CeHg (Pm-3m) by PBEsol → density of states within about 0.4 eV of the Fermi level 4.453 states/eV per atom, spin polarisation near the Fermi level 67.90 %, largest spin moment on one atom 0.990 μB
Mo3As2P (P-62c) by WC → density of states within about 0.4 eV of the Fermi level 0.456 states/eV per atom
TaVIr2O8 (Immm), biaxially strained by +1% in the (001) plane, cell otherwise fixed by r2SCAN → density of states within about 0.4 eV of the Fermi level 0.314 states/eV per atom, spin polarisation near the Fermi level 29.37 %, largest spin moment on one atom 1.130 μB, energy relative to the unstrained cell 4.790 meV/atom, mean in-plane stress, positive in tension 6.929 GPa
Ti2ZnAl3 (P63/mmc), same cell size and shape as Sc2ZnAl3 by r2SCAN → density of states within about 0.4 eV of the Fermi level 0.661 states/eV per atom
Ti2Rh4SiGe (Cmmm) by WC → density of states within about 0.4 eV of the Fermi level 0.542 states/eV per atom
PtZn3 (P4/mmm) by r2SCAN → density of states within about 0.4 eV of the Fermi level 0.263 states/eV per atom, highest zone-centre vibration of the computed cell 187.5 cm⁻¹
In6N3PAs2 (P31m) by HSE06 → density of states within about 0.4 eV of the Fermi level 0.098 states/eV per atom
YLuAl2 (P4/mmm) by r2SCAN+SOC → density of states within about 0.4 eV of the Fermi level 0.398 states/eV per atom, energy of mixing from YAl and LuAl in the Pm-3m structure 10.16 meV/atom